DFT results

- 4H-SiC:N (P63mc, [N] = 1.3×10²¹ cm⁻³, 2.78% of Si sites), r2SCAN cell dimensions of the dopant-free crystal, periodic neutral dopants, k site 4-fold coordinated by C, local point group m, spin-orbit effects excluded: TASK on r2SCAN geometries (remark: not checked against measurements; another form is close in energy, and other methods may prefer it; the valence band edge is ill-defined) calculated mean energy of the second-lowest minority-spin impurity band in the gap (above the valence band edge) 2.18 eV, calculated bottom of the second-lowest minority-spin impurity band in the gap (above the valence band edge) 1.75 eV, calculated top of the second-lowest minority-spin impurity band in the gap (above the valence band edge) 2.43 eV, filling of the second-lowest minority-spin impurity band in the gap 0.0 %, share on N of the second-lowest minority-spin impurity band in the gap 30 %, projection of the second-lowest minority-spin in-gap impurity band onto the atoms adjacent to N 32 %
- reaction Ru(C6H6)(chd)* + O* → Ru(C6H6)* + cyclo[CH(O)CH2CH2CHCHCH]* on Ru(0001) precovered with 7.5 O per nm², 1.59 nm² cell, chd: 1,3-cyclohexadiene: optB88-vdW//rev-vdW-DF2 (remark: the same calculation in rev-vdW-DF2 missed its lab check on clean surfaces' barriers; only an estimate, as no saddle converged) activation energy relative to the separately adsorbed reactants 4.37 eV
- bare Cu(111) surface relative to amorphous SiO$_{2}$ with 4.1 OH nm⁻², initial uptake of dichlorobis(cyclopentadienyl)hafnium after the inhibitor (dimethylamino)trimethylsilane (100 Pa; a full layer wherever it stays), at 10 Pa precursor: transition-state theory on r2SCAN+rVV10 (no better than guessing on published processes) (remark: this method missed its lab check on sticking probabilities; first steps on ideal surfaces, not a film's selectivity; one patch of a glass that a learned potential made; the limits are for a further step that takes 1 s or no time; the reference surface relaxed to a lower form; the slab has a lower form; this approach missed its lab check on selectivity; uptake on Cu(111) may be too high; uptake on SiO2 may be too high) lower limit of log10 of the uptake-rate ratio Cu(111)/SiO$_{2}$ at 150 °C 29.7, lower limit of log10 of the uptake-rate ratio Cu(111)/SiO$_{2}$ at 250 °C 22.6, maximum log10 ratio of uptake rates, Cu(111) over SiO$_{2}$, at 150 °C (upper bound) 32.9, maximum log10 ratio of uptake rates, Cu(111) over SiO$_{2}$, at 250 °C (upper bound) 27.9
- CoSi(100) slab with one Nb atom substituted at the Si site 3.0 Å below its Co/Si-terminated surface: BEEF-vdW on rescaled rev-vdW-DF2 geometries (remark: the same calculation in rev-vdW-DF2 missed its lab check on pure metals; the clean slab may be magnetic) substitution energy of Nb for Si relative to bulk Nb and bulk Si 1.34 eV